Simulation summary

Within PBEsol on r2SCAN geometries, interstitial Ir in amorphous La2O3 (+1 charge state, average over supercells) (remark: not checked against measurements; a learned potential made the glass; the glass settles at the lowest site, which raises the barrier) is found to have a barrier to diffuse 10 Å from its lowest-energy site of 3.76 eV. an extra Ba atom in amorphous Si2N2O (charge 0, mean over cells) was studied in DD-PBE0 on r2SCAN geometries (remark: not checked against measurements; a learned potential made the glass; the guest binds to a flaw of the glass in some cells; a lower path may be missing), where its barrier to diffuse 10 Å from its lowest-energy site equals 5.60 eV. interstitial Fe in amorphous HfO2 (+2 charge state, average over supercells) was studied in DD-PBE0 on r2SCAN geometries (remark: not checked against measurements; a learned potential made the glass; a lower path may be missing), where its barrier to diffuse 10 Å from its lowest-energy site equals 2.83 eV. Mo_i in a-SiCN:H ([H] = 21 at.%) (0 charge state, average over supercells) was studied in r2SCAN+rVV10 on r2SCAN geometries (remark: not checked against measurements; the glass is a bond-switching model; the guest binds to a flaw of the glass in some cells; a lower path may be missing; the glass settles at the lowest site, which raises the barrier), where its barrier to diffuse 10 Å from its lowest-energy site equals 5.48 eV. Within DFT (r2SCAN), an additional Ir atom in organosilicate glass (SiCOH) containing one CH3 group for every three Si (0 charge state, average over supercells) (remark: not checked against measurements; the glass is a bond-switching model; a lower path may be missing) is found to have a barrier to diffuse 10 Å from its lowest-energy site of 2.33 eV. Within DD-PBE0 on r2SCAN geometries, interstitial Ni in amorphous Nb2O5 (0 charge state, average over supercells) (remark: not checked against measurements; a learned potential made the glass; charge or spin leaves the guest in some cells; an electronic state is unsure) is found to have a barrier to diffuse 10 Å from its lowest-energy site of 1.15 eV. Within PBEsol on r2SCAN geometries, an extra Ni atom in FSG dielectric (SiOF) (7% F) (0 charge state, average over supercells) (remark: not checked against measurements; the glass is a bond-switching model) is found to have a barrier to diffuse 10 Å from its lowest-energy site of 1.08 eV. Within DD-PBE0 on r2SCAN geometries, interstitial La in amorphous HfSiO4 (+3 charge state, average over supercells) (remark: not checked against measurements; a learned potential made the glass; a lower path may be missing; the glass settles at the lowest site, which raises the barrier) is found to have a barrier to diffuse 10 Å from its lowest-energy site of 3.33 eV.